First-principles data

We ran PBEsol on r²SCAN geometries on an extra Ga atom in amorphous Al2O3 (mean over cells' lowest sites) (remark: not checked against measurements; a learned potential made the glass; charge or spin leaves the guest in some cells; this method may prefer other sites) and found that its (0/+) CTL above the VBM is 3.63 eV.
We ran DD-r²SCAN on Sn-site Mn (MnSn) in cassiterite (SnO2) (lowest-energy structure taken separately for each charge) (remark: not checked against measurements) and found that its acceptor ionization energy (-/0) is 2.90 eV, its dε(0/-1)/dP, referenced to the VBM is 36 meV/GPa and its pressure derivative of the (0/-1) level depth below the conduction-band minimum is 17 meV/GPa.
We ran G₀W₀@r²SCAN + r²SCAN relaxation energies on an interstitial Ru atom (Ru_i) in t-ZrO2 (remark: a lower state may be missing; less sure for a partly filled d or f shell; an unsure finite-size correction; the host's gap may be too narrow; not converged with the cell's size; not checked against measurements) and found that its (3+/4+) CTL above the VBM is 1.79 eV.
When an interstitial H atom (H_i) in AlN (lowest-energy structure taken separately for each charge) is calculated with r2SCAN (remark: not checked against measurements), the (-/+) CTL above the VBM is 2.62 eV, the dε(+1/-1)/dP, referenced to the VBM is -5 meV/GPa and the pressure derivative of the (+1/-1) level depth below the conduction-band minimum is 47 meV/GPa.
When chlorine occupying one selenium site in a single layer of 2H-WSe2 in vacuum with both in-plane lattice constants expanded by 2% is calculated with r²SCAN+rVV10 + spin-orbit coupling (remark: depends on the cell's size; a carrier spreads over the cell; such values missed their lab check), the (0/+) CTL above the VBM is 0.75 eV, the donor ionization energy (0/+) is 0.42 eV and the ε(+1/0) − E_vac is -4.42 eV.
When interstitial In in amorphous SiO2 (mean over the most stable site of each cell) is calculated with PBEsol on r²SCAN geometries (remark: not checked against measurements; a learned potential made the glass), the (0/+) CTL above the VBM is 4.70 eV.
When Si (Fd-3m) is measured, the defect level below the conduction band is 0.5 eV (for Sc, double donor, interstitial). We ran HSE06 on an interstitial Sc atom (Sc_i) in Si (overall spin moment 1 μB when the defect charge is +2, 2 μB when it is +1) (remark: the spin is unsure) and found that its (+/2+) CTL above the VBM is 0.55 eV and its (+/2+) CTL below the CBM is 0.59 eV.
When an interstitial C atom (C_i) in beta-Si3N4 (spin magnetic moments of 1 and 0 μB in charge states -1 and -2, respectively, metastable in charge state -2) is calculated with HSE06, the (2-/-) CTL above the VBM is 3.81 eV and the (2-/-) CTL below the CBM is 1.96 eV.
When Al on Mo's site in 3R-MoS2 [R3m] is calculated with r²SCAN+rVV10 with HSE06 band edges (remark: the carriers may be the host's own; this method missed its lab check), the acceptor ionization energy (-/0) is 0.38 eV, the (-/0) CTL below the CBM is 1.05 eV, the (2-/-) CTL above the VBM is 0.86 eV and the (2-/-) CTL below the CBM is 0.57 eV.
When interstitial As in HfO2 [Pca21] is calculated with DD-RSH-CAM (remark: a lower state may be missing; not converged with the cell's size; an unsure finite-size correction; this method missed its lab check), the (3+/5+) CTL above the VBM is 2.74 eV and the (3+/5+) CTL below the CBM is 4.37 eV.
We ran rev-vdW-DF2 on Hf_Te defect in a free-standing 2H-MoTe2 monolayer (remark: the same atoms are lower as another defect; such values missed their lab check) and found that its acceptor ionization energy (-/0) is 1.36 eV, its (-/0) CTL below the CBM is -0.26 eV and its ε(0/-1) − E_vac is -3.72 eV.
We ran DD-RSH-CAM on Sn on Te's site in ZnTe [F-43m] (remark: spin-orbit coupling matters here, and is left out; a charge may not be stable) and found that its (+/2+) CTL above the VBM is 0.15 eV and its (+/2+) CTL below the CBM is 2.65 eV.
When interstitial C in alpha-AlF3 [R-3c] is calculated with r²SCAN with HSE06 band edges (remark: a lower state may be missing; the host's gap may be too narrow), the (0/+) CTL above the VBM is 4.43 eV, the donor ionization energy (0/+) is 6.08 eV, the acceptor ionization energy (-/0) is 7.31 eV, the (-/0) CTL below the CBM is 3.21 eV, the (2-/-) CTL above the VBM is 10.16 eV and the (2-/-) CTL below the CBM is 0.35 eV.
We ran HSE06 on the Al–vacancy pair (AlC–VC) in cubic diamond (C) (lowest-energy structure taken separately for each charge) and found that its (2-/-) CTL above the VBM is 2.87 eV, its dε(-1/-2)/dP, referenced to the VBM is 1 meV/GPa and its pressure derivative of the (-1/-2) level depth below the conduction-band minimum is 4 meV/GPa.
When interstitial Zr inside the layer in free-standing monolayer 1T-ZrS2 is calculated with rev-vdW-DF2 (remark: a carrier spreads over the cell; the same atoms are lower as another defect; such values missed their lab check), the (0/+) CTL above the VBM is 0.96 eV, the donor ionization energy (0/+) is 0.17 eV and the ε(+1/0) − E_vac is -5.63 eV.
We ran r²SCAN+rVV10 with HSE06 band edges on interstitial Mg in trigonal Te [P3121] (remark: an unsure finite-size correction; a lower state may be missing; spin-orbit coupling matters here, and is left out; this method missed its lab check) and found that its (0/2+) CTL above the VBM is 0.58 eV and its (0/2+) CTL below the CBM is 0.03 eV.
When an interstitial Na atom (Na_i) in Al7BN8 [Cm, no. 8] (ordered phase of the alloy) is calculated with r²SCAN with HSE06 band edges (remark: a lower state may be missing; the carriers may be the host's own; the host's gap may be too narrow), the (0/+) CTL above the VBM is 4.24 eV and the donor ionization energy (0/+) is 0.84 eV.
We ran HSE06 on N-for-Mo substitution in a freestanding monolayer of MoSi2N4 (remark: such values missed their lab check) and found that its (2-/-) CTL above the VBM is 2.50 eV, its (2-/-) CTL below the CBM is -0.22 eV and its ε(-1/-2) − E_vac is -3.29 eV.
When Pt substituting for S in free-standing monolayer 1T-PtS2 is calculated with HSE06 (remark: the defect holds the carrier little better than the perfect sheet does; such values missed their lab check), the acceptor ionization energy (-/0) is 2.78 eV, the (-/0) CTL below the CBM is -0.09 eV and the ε(0/-1) − E_vac is -4.24 eV.
We ran DD-r²SCAN on Si-site Cr (CrSi) in zincblende SiGe (chemically ordered alloy, most stable configuration at every charge state) (remark: not checked against measurements) and found that its acceptor ionization energy (-/0) is 0.69 eV, its dε(0/-1)/dP, referenced to the VBM is 2 meV/GPa and its pressure derivative of the (0/-1) level depth below the conduction-band minimum is -19 meV/GPa.
When a defect pair of O-site Cl and an interstitial H atom (Cl_O–H_i) in α-Al2O3 [R-3c, no. 167] (lowest-energy structure taken separately for each charge) is calculated with DD-r²SCAN (remark: not checked against measurements), the (0/2+) CTL above the VBM is 6.34 eV, the dε(+2/0)/dP, referenced to the VBM is 0 meV/GPa and the pressure derivative of the (+2/0) level depth below the conduction-band minimum is 51 meV/GPa.
When O-site As (AsO) in alpha-quartz GeO2 is calculated with r²SCAN with HSE06 band edges (remark: an unsure finite-size correction; the host's gap may be too narrow; this method missed its lab check), the (3+/5+) CTL above the VBM is 1.22 eV, the (3+/5+) CTL below the CBM is 4.26 eV, the (+/3+) CTL above the VBM is 2.28 eV and the (+/3+) CTL below the CBM is 3.20 eV.
When C-site Gd (GdC) in zincblende SiC is calculated with HSE06 (remark: a less sure level; may be too deep; a lower state may be missing; a charge may not be stable; not checked against measurements; 4f levels left out), the (0/+) CTL above the VBM is 1.82 eV and the donor ionization energy (0/+) is 0.41 eV.
We ran HSE06 on Al-site La (LaAl) in InAl7N8 [Cm, no. 8] (ordered compound, not a random alloy, Wyckoff site 2a, 4 × N at d_avg = 1.91 Å) (remark: less sure for a partly filled d or f shell; the host's gap may be too narrow) and found that its (0/+) CTL above the VBM is 0.36 eV and its donor ionization energy (0/+) is 4.19 eV.
We ran G₀W₀@r²SCAN + r²SCAN relaxation energies on Y-site Li (LiY) in cubic Y2O3 [Ia-3, no. 206] (Wyckoff 8a site, 6-fold coordinated by O, mean neighbour distance 2.28 Å) (remark: the host's gap may be too narrow; the carriers probably lie mostly on the host's atoms; not converged with the cell's size; not checked against measurements) and found that its (+/2+) CTL above the VBM is 1.42 eV.
We ran DD-RSH-CAM on an interstitial W atom (W_i) in YAG (Y3Al5O12) [Ia-3d, no. 230] (remark: a lower state may be missing; spin-orbit coupling matters here, and is left out; less sure for a partly filled d or f shell; an unsure finite-size correction; the host's gap may be too wide; this method missed its lab check) and found that its (5+/6+) CTL above the VBM is 2.14 eV and its (5+/6+) CTL below the CBM is 5.95 eV.
We ran HSE06 on substitutional potassium on the zinc site in wurtzite ZnO [P6₃mc, no. 186] (remark: the host's gap may be too narrow; not checked against measurements) and found that its acceptor ionization energy (-/0) is 0.28 eV and its (-/0) CTL below the CBM is 2.27 eV.
When interstitial Rh in amorphous Al2O3 (mean over the most stable site of each cell) is calculated with PBEsol on r²SCAN geometries (remark: not checked against measurements; a learned potential made the glass; this method may prefer other sites), the (+/2+) CTL above the VBM is 1.14 eV and the (-/+) CTL above the VBM is 2.29 eV.
When Sc-site Mo (MoSc) in ScAl7N8 [Cm, no. 8] (ordered phase of the alloy) is calculated with HSE06 (remark: less sure for a partly filled d or f shell; the host's gap may be too narrow), the (2+/3+) CTL above the VBM is 1.34 eV, the (2+/3+) CTL below the CBM is 4.04 eV, the (+/2+) CTL above the VBM is 1.94 eV, the (+/2+) CTL below the CBM is 3.44 eV, the (0/+) CTL above the VBM is 3.98 eV and the donor ionization energy (0/+) is 1.40 eV.
We ran r²SCAN+rVV10 on an adatom of F on free-standing monolayer GaTe (remark: the same atoms are lower as another defect; such values missed their lab check) and found that its (0/+) CTL above the VBM is 0.80 eV, its donor ionization energy (0/+) is 1.04 eV, its ε(+1/0) − E_vac is -4.73 eV, its acceptor ionization energy (-/0) is 0.91 eV, its (-/0) CTL below the CBM is 0.93 eV and its ε(0/-1) − E_vac is -4.62 eV.
When Sn-site vanadium in alpha-SnO [P4/nmm, no. 129] is calculated with r²SCAN+rVV10 with HSE06 band edges (remark: an unsure finite-size correction; less sure for a partly filled d or f shell; this method missed its lab check), the (0/+) CTL above the VBM is 0.15 eV and the donor ionization energy (0/+) is 0.13 eV.
When an interstitial N atom (N_i) in monoclinic Ga2O3 (overall spin moment 1 μB when the defect charge is +4, 0 μB when it is +3) is calculated with HISS (remark: the same atoms are lower as another defect; this method missed its lab check), the (3+/4+) CTL above the VBM is 1.11 eV and the (3+/4+) CTL below the CBM is 4.28 eV.